Simulation summary

Hf2Zr2PtCu in Pm | MACE-MPA-0 (machine-learned potential) | mixing energy relative to Hf4PtCu and Zr4PtCu in the Cmmm structure 5.125 meV atom⁻¹